Computed values

When the neutral aluminum self-interstitial in SrCaZr₂Al₈ (Cm) (36-site supercell) is calculated with PBEsol, the displacement d_max of the most displaced host atom is 0.945 Å.
When a neutral lithium interstitial defect in Ti₅SiN₈ (I-4) (28-site supercell) is calculated with r²SCAN, the displacement d_max of the most displaced host atom is 0.303 Å.
We ran PBEsol on a neutral hydrogen interstitial defect in ordered Ga₀.₅Al₀.₅N (P3m1) (36-site supercell) and found that its displacement d_max of the most displaced host atom is 0.480 Å.
When a neutral nitrogen interstitial defect in rock-salt lanthanum monoselenide (Fm-3m) (32-site supercell) is calculated with LDA, the displacement d_max of the most displaced host atom is 0.338 Å.
When a neutral copper interstitial defect in antifluorite sodium oxide (48-site supercell) is calculated with r²SCAN, the displacement d_max of the most displaced host atom is 1.160 Å.
We ran PBEsol on a neutral copper interstitial defect in SnGe₄SiN₈ (Pm) (28-site supercell) and found that its displacement d_max of the most displaced host atom is 0.646 Å.
We ran PBE on the neutral carbon self-interstitial in TaNbC (P2/m) (24-site supercell) and found that its displacement d_max of the most displaced host atom is 0.123 Å.
When a neutral oxygen monovacancy (6-fold site) in Ba₂CaWO₆ (barium calcium tungstate) (I4/m) (30-site supercell) is calculated with r²SCAN, the displacement d_max of the most displaced host atom is 0.120 Å.
When the neutral arsenic self-interstitial in cubic indium arsenide (F-43m) (32-site supercell) is calculated with PBE, the displacement d_max of the most displaced host atom is 1.364 Å.
We ran r²SCAN on a neutral H interstitial in willemite-II Si3N4 (I-43d) (28-atom cell) and found that its displacement d_max of the most displaced host atom is 0.086 Å.
We ran PBE on a neutral hydrogen interstitial defect in ordered Al₀.₅In₁.₅O₃ (R3) (40-site supercell) and found that its displacement d_max of the most displaced host atom is 0.232 Å.
When the neutral selenium self-interstitial in marcasite-type iron diselenide (24-site supercell) is calculated with PBE (remark: doubtful), the displacement d_max of the most displaced host atom is 1.810 Å.
When a neutral Li interstitial in InGaS3 (R32) (30-atom cell) is calculated with PBEsol, the displacement d_max of the most displaced host atom is 0.337 Å.
When the neutral potassium self-interstitial in ordered KBr₀.₇₅Cl₀.₂₅ (Im-3m) (32-site supercell) is calculated with PBEsol, the displacement d_max of the most displaced host atom is 0.959 Å.
When a neutral O interstitial in HfTiSe4 (P-3m1) (24-atom cell) is calculated with PBE+D3(BJ), the displacement d_max of the most displaced host atom is 1.048 Å.
We ran PBE on a neutral Sn interstitial in ZnSnN2 (P-6m2) (32-atom cell) and found that its displacement d_max of the most displaced host atom is 1.882 Å.
When the neutral selenium self-interstitial in TaMoSe₃Te (P3m1) (24-site supercell) is calculated with rVV10 (remark: doubtful: the cells may differ in a second way, such as a distortion that only some of them made, so their differences needn't come from the stated change), the displacement d_max of the most displaced host atom is 1.093 Å.
When a neutral Sn interstitial in MgSnO2 (Pm) (24-atom cell) is calculated with r²SCAN+D3(BJ), the displacement d_max of the most displaced host atom is 0.449 Å.
When a neutral boron interstitial defect in NiCo₂Ge₂ (P3m1) (30-site supercell) is calculated with LDA, the displacement d_max of the most displaced host atom is 2.103 Å.
When a neutral N vacancy (site 3 of 8) in SnGeSi4N8 (Pm) (28-atom cell) is calculated with PBE, the displacement d_max of the most displaced host atom is 0.541 Å.
We ran PBEsol on a neutral H interstitial in Ge3Si (P-1) (32-atom cell) and found that its displacement d_max of the most displaced host atom is 0.491 Å.
We ran PBE on a neutral fluorine monovacancy (site 2 of 4) in NaSb₃F₁₀ (P6₃) (28-site supercell) and found that its displacement d_max of the most displaced host atom is 0.229 Å.
When the neutral bromine self-interstitial in CsGeBr₂I (Pm) (30-site supercell) is calculated with PBEsol, the displacement d_max of the most displaced host atom is 1.628 Å.
When a neutral carbon antisite on the silicon site in Si₂GeC (P-4m2) (32-site supercell) is calculated with PBEsol, the displacement d_max of the most displaced host atom is 0.361 Å.
When a neutral oxygen monovacancy in rhombohedral perovskite BiAlO₃ (40-site supercell) is calculated with PBEsol, the displacement d_max of the most displaced host atom is 0.397 Å.
We ran PBE on a neutral nitrogen monovacancy (site 3 of 4) in AlBN₂ (Cm) (biaxially strained by -0.5% in the (001) plane (ordered-cell indices), supercell of 32 atoms) and found that its displacement d_max of the most displaced host atom is 0.616 Å.
When a neutral hydrogen interstitial defect in W (tungsten) (Im-3m) (32-site supercell) is calculated with PBEsol, the displacement d_max of the most displaced host atom is 0.065 Å.
When the neutral oxygen self-interstitial in GaAlO₃ (R3) (40-site supercell) is calculated with PBEsol, the displacement d_max of the most displaced host atom is 1.133 Å.
When a neutral nitrogen interstitial defect in Pt₃PdSi₄ (Pm) (32-site supercell) is calculated with r²SCAN, the displacement d_max of the most displaced host atom is 0.635 Å.
We ran PBE on a neutral hydrogen interstitial defect in ScGa₃C₃ (P6₃/mmc) (56-site supercell) and found that its displacement d_max of the most displaced host atom is 0.138 Å.
When the neutral yttrium self-interstitial in YLuCl₆ (P-6) (24-site supercell) is calculated with r²SCAN, the displacement d_max of the most displaced host atom is 0.228 Å.
When a neutral hydrogen interstitial defect in zinc-blende cadmium oxide (32-site supercell) is calculated with PBEsol, the displacement d_max of the most displaced host atom is 0.584 Å.